Simulation summary

PET-MAD-S 1.6 (machine-learned potential) run on CdSe (cadmium(II) selenide) (Fm3̄m), (110) slab, 9.9 Å film finished: surface energy = 0.64 J/m²
DFT (PBE) run on GeNiSi (F4̄3m), (110) slab, 4.0 Å film finished: surface energy = 0.98 J/m²
SevenNet-0 (machine-learned potential) run on RbBiO₂ (C2/c), (001) slab, 5.0 Å film finished: surface energy = 0.25 J/m²
MACE-MPA-0 (machine-learned potential) run on Au2S3 (Fdd2), (010) surface, 10.6 Å film finished: surface energy = 0.38 J/m²
DFT-LDA run on VMoCo₂Si₂ (Pmn2₁), (100) slab, 5.3 Å film (remark: doubtful: it includes the strain energy of another functional's geometry) finished: surface energy = 3.47 J/m²
DFT (PBEsol) run on HgIn₂ (I4/mmm), (100) slab, 6.8 Å film finished: surface energy = 0.54 J/m²
DFT (PBEsol) run on HfTa₂C₃ (Immm), (001) slab, 9.6 Å film (remark: doubtful: it includes the strain energy of another functional's geometry) finished: surface energy = 3.99 J/m²
PET-OMat-S (machine-learned potential) run on NbMo (Cmmm), (010) surface, 18.2 Å film finished: surface energy = 2.38 J/m²
DFT-LDA run on NiCu3 (R-3m), (11-20) surface, 7.4 Å film finished: surface energy = 2.40 J/m²
PET-OMat-S (machine-learned potential) run on NiS₂ (nickel disulphide) (Pnma), (001) slab, 5.5 Å film finished: surface energy = 0.28 J/m²
MACE-MPA-0 (machine-learned potential) run on PaSb₂ (protactinium diantimonide) (P4/nmm), (100) slab, 8.6 Å film finished: surface energy = 0.95 J/m²
PET-OMAD-S (machine-learned potential) run on InBNSb (P3m1), (112̄0) slab, 5.4 Å film finished: surface energy = 0.51 J/m²